Calculated properties

r2SCAN+U predicts that CrVO3 (space group R32) has a net magnetic moment μ of 0.00 Bohr magnetons per atom. DFT-r2SCAN gives orthorhombic Hf3IrC2 (space group Cmcm) a net magnetic moment μ of 0.00 Bohr magnetons per atom. DFT-r2SCAN gives orthorhombic Ba2PtSiO6 (space group P212121) a net magnetic moment μ of 0.00 Bohr magnetons per atom. DFT-r2SCAN predicts that cubic CoBe4Al (space group F-43m) has a net magnetic moment μ of 0.00 Bohr magnetons per atom. DFT-r2SCAN gives tetragonal FeRhAl2 (space group I4/mmm) a net magnetic moment μ of 0.00 Bohr magnetons per atom. DFT-r2SCAN gives triclinic AlHfBO5 (space group P-1) a net magnetic moment μ of 0.00 Bohr magnetons per atom. r2SCAN+U gives rhombohedral MnHf(BO3)2 (space group R-3) a net magnetic moment μ of 0.00 Bohr magnetons per atom. DFT-r2SCAN predicts that trigonal Sr2Ca3O5 (space group P-3m1) has a net magnetic moment μ of 0.00 Bohr magnetons per atom.